Q: What does DFT (PBEsol) give for ordered Hg0.5Zn0.5Te in P3m1?
A: The a-axis lattice constant is 4.435 Å, the unit-cell parameter c is 7.326 Å, the D_calc is 6.936 g/cm3 and the average nearest-neighbor distance ⟨d_NN⟩ is 2.685 Å.

Experiment gives ScRu (Pm-3m) a = 3.203 Å (CsCl type) and a density of 7.4 g/cm³ (B2).
Q: What does DFT (PBEsol) give for B2 ScRu in Pm-3m?
A: The a-axis lattice constant is 3.169 Å, the D_calc is 7.619 g/cm3, the average nearest-neighbor distance ⟨d_NN⟩ is 2.744 Å and the mean nearest-neighbour (NN) distance of scandium for a coordination number of 8 is 2.744 Å.